Simulation summary

| Compound | Space group | System | Method | Result |
|---|---|---|---|---|
| (101) La5Ag4Cu surface | #123 | 14.5 Å film | r²SCAN+rVV10 | work function 3.25 eV |
| (010) Ti2N2O surface | #36 | 12.0 Å film | N12-SX | ionization energy 5.35 eV |